Simulation summary

Task: estimate the GGA-PBEsol result for an isolated nickel adatom on the (111) surface of rhodium subjected to 1.5% tensile biaxial strain.
Answer: shortest interatomic distance to Rh at the top of the lowest hopping barrier 2.30 Å, height h at the TS of the most favorable hop, above the top atom of the clean surface 1.77 Å, Bader charge at the transition state of the lowest-barrier hop 0.16 e and Hirshfeld spin moment (absolute value) of the diffusing adatom at the top of the lowest hopping barrier 0.46 Bohr magnetons